Calculated properties

At the harmonic transition-state theory on rev-vdW-DF2 level, the reaction Ru(cyclo[CH2CHCHCHCHCH])* → Ru* + cyclo[CH2CHCHCHCHCH]* on Ru(10-15) (remark: this method missed its lab check on barriers; an adsorbate's ring lies on the surface, and has nearly left its metal; DFT didn't follow the whole path) shows a log₁₀ of the forward rate constant k_f (s⁻¹) at 200 °C of 1.4, a log₁₀ of the forward rate constant k_f (s⁻¹) at 300 °C of 3.4 and a log₁₀ of the forward rate constant k_f (s⁻¹) at 400 °C of 4.7.
At the harmonic transition-state theory on optB88-vdW//rev-vdW-DF2 level, the reaction ZrCl4* + Al* → ZrCl3* + AlCl* on Al-terminated D023-ZrAl3(110) (remark: the same calculation in rev-vdW-DF2 missed its lab check on barriers; the saddle is only one stage's, and another may be higher; the barrier may be too low, as DFT didn't follow the whole path; DFT didn't follow the whole path) shows a log10 of the forward rate constant in s⁻¹ at 200 °C, per site at unit coverages of 1.4, a log10 of the forward rate constant in s⁻¹ at 300 °C, per site at unit coverages of 3.4, a log10 of the forward rate constant in s⁻¹ at 400 °C, per site at unit coverages of 4.8 and a log10 of the backward rate constant in site⁻¹ s⁻¹ at 300 °C and unit coverages of 9.4.
At the harmonic transition-state theory on RPBE//rev-vdW-DF2 level, the formation of CH2OH* and H* from CH3OH* on the Rh(111) slab with EtCp preadsorbed at a surface density of 1.9 nm⁻² (simulation cell of 1.57 nm² in the surface plane) shows a log₁₀ of the forward rate constant k_f (s⁻¹) at 200 °C of 0.4, a log₁₀ of the forward rate constant k_f (s⁻¹) at 300 °C of 2.4, a log₁₀ of the forward rate constant k_f (s⁻¹) at 400 °C of 3.8, a log10 of the backward rate constant in site⁻¹ s⁻¹ at 300 °C and unit coverages of 5.2 and a log10(s_r) at 300 °C, with s_r the reactive sticking coefficient without blocking by the layer of -13.5.
At the harmonic transition-state theory on r²SCAN+rVV10//rev-vdW-DF2 level, the reaction RuF* → Ru* + F* on Ru/Si-terminated CsCl-type RuSi(110) precovered with 14.4 Ru per nm² (simulation cell of 0.97 nm² in the surface plane) (remark: the same calculation in rev-vdW-DF2 missed its lab check on clean surfaces' barriers; the surface itself rearranges; the program warned about an electronic state) shows a log₁₀ of the forward rate constant k_f (s⁻¹) at 200 °C of 4.7, a log₁₀ of the forward rate constant k_f (s⁻¹) at 300 °C of 6.1, a log₁₀ of the forward rate constant k_f (s⁻¹) at 400 °C of 7.0 and a log10 of the backward rate constant in site⁻¹ s⁻¹ at 300 °C and unit coverages of 4.4.
According to harmonic transition-state theory on rev-vdW-DF2, the reaction SiH2* → SiH* + H* on Si/Ti-terminated Ti5Si3(0001) (remark: this method missed its lab check on barriers; the program warned about an electronic state; the barrier may be too low, as DFT didn't follow the whole path) has a log₁₀ of the forward rate constant k_f (s⁻¹) at 200 °C of 9.8, a log₁₀ of the forward rate constant k_f (s⁻¹) at 300 °C of 10.5, a log₁₀ of the forward rate constant k_f (s⁻¹) at 400 °C of 10.9 and a log10 of the backward rate constant in site⁻¹ s⁻¹ at 300 °C and unit coverages of 2.6.
According to harmonic transition-state theory on r²SCAN+rVV10//rev-vdW-DF2, the surface reaction CH2C(O)O(ads) + O(ads) → CHC(O)O(ads) + OH(ads) on Ir(100) (remark: the same calculation in rev-vdW-DF2 missed its lab check on barriers) has a log10 of the forward rate constant in s⁻¹ at 200 °C, per site at unit coverages of 1.1, a log10 of the forward rate constant in s⁻¹ at 300 °C, per site at unit coverages of 3.1, a log10 of the forward rate constant in s⁻¹ at 400 °C, per site at unit coverages of 4.6 and a log10 of the backward rate constant in site⁻¹ s⁻¹ at 300 °C and unit coverages of 0.4.
At the harmonic transition-state theory on r²SCAN+rVV10//rev-vdW-DF2 level, the reaction MoH(Cp)* → MoH* + (Cp)* on Mo(110) (remark: the same calculation in rev-vdW-DF2 missed its lab check on barriers; an adsorbate's ring lies on the surface, and has nearly left its metal) shows a log₁₀ of the forward rate constant k_f (s⁻¹) at 200 °C of 7.9, a log₁₀ of the forward rate constant k_f (s⁻¹) at 300 °C of 8.8 and a log₁₀ of the forward rate constant k_f (s⁻¹) at 400 °C of 9.4.
At the harmonic transition-state theory on rev-vdW-DF2 level, the reaction CH3* → CH2* + H* on Co/Si-terminated CoSi2(110) (remark: this method missed its lab check on barriers) shows a log₁₀ of the forward rate constant k_f (s⁻¹) at 200 °C of 7.3, a log₁₀ of the forward rate constant k_f (s⁻¹) at 300 °C of 8.2, a log₁₀ of the forward rate constant k_f (s⁻¹) at 400 °C of 8.8 and a log10 of the backward rate constant in site⁻¹ s⁻¹ at 300 °C and unit coverages of 7.5.
According to harmonic transition-state theory on rev-vdW-DF2, the reaction Cu(hfac)(cod)* → Cu(cyclo[CCH2CH2CHCHCH2CH2CH])(hfac)* + H* on Al/Cu-terminated θ-CuAl2(101) (cod: 1,5-cyclooctadiene, hfac: hexafluoroacetylacetonate) (remark: this method missed its lab check on barriers; the surface itself rearranges; it probably has a faster way to split) has a log₁₀ of the forward rate constant k_f (s⁻¹) at 200 °C of -0.9, a log₁₀ of the forward rate constant k_f (s⁻¹) at 300 °C of 1.5, a log₁₀ of the forward rate constant k_f (s⁻¹) at 400 °C of 3.3, a log10 of the backward rate constant in site⁻¹ s⁻¹ at 300 °C and unit coverages of 1.9 and a log10 of the reactive sticking coefficient at 300 °C of 0.0.
According to harmonic transition-state theory on optB88-vdW//rev-vdW-DF2, decomposition of Si2H6* to SiH3SiH2* + H* on Co/Si-terminated CoSi(100) preloaded with 1.9 (Cp)/nm² (simulation cell of 1.56 nm² in the surface plane) (remark: the same calculation in rev-vdW-DF2 missed its lab check on clean surfaces' barriers; it may split as it lands) has a log₁₀ of the forward rate constant k_f (s⁻¹) at 200 °C of 11.2, a log₁₀ of the forward rate constant k_f (s⁻¹) at 300 °C of 11.5 and a log₁₀ of the forward rate constant k_f (s⁻¹) at 400 °C of 11.8.
At the harmonic transition-state theory on r²SCAN+rVV10//rev-vdW-DF2 level, AlH(CH3)2Cl* → Al(CH3)2Cl* + H* on Al/Ru-terminated RuAl(110) (remark: the same calculation in rev-vdW-DF2 missed its lab check on barriers; the saddle is mainly another motion than the bond's breaking; the slab's lower magnetic state isn't used; further bonds break past the saddle) shows a log₁₀ of the forward rate constant k_f (s⁻¹) at 200 °C of 11.3, a log₁₀ of the forward rate constant k_f (s⁻¹) at 300 °C of 11.5, a log₁₀ of the forward rate constant k_f (s⁻¹) at 400 °C of 11.7 and a log10 of the backward rate constant in site⁻¹ s⁻¹ at 300 °C and unit coverages of 6.7.
According to harmonic transition-state theory on optB88-vdW//rev-vdW-DF2, the elementary step cyclo[C(CH3)(SiH3)CHCHCHCH]* → (MeCp)* + SiH3* on Si-terminated (210) HfSi in the b < c < a axis convention (remark: the same calculation in rev-vdW-DF2 missed its lab check on barriers) has a log₁₀ of the forward rate constant k_f (s⁻¹) at 200 °C of 9.5, a log₁₀ of the forward rate constant k_f (s⁻¹) at 300 °C of 10.2, a log₁₀ of the forward rate constant k_f (s⁻¹) at 400 °C of 10.7, a log10 of the backward rate constant in site⁻¹ s⁻¹ at 300 °C and unit coverages of 3.2 and a log10 of the reactive sticking coefficient at 300 °C of 0.0.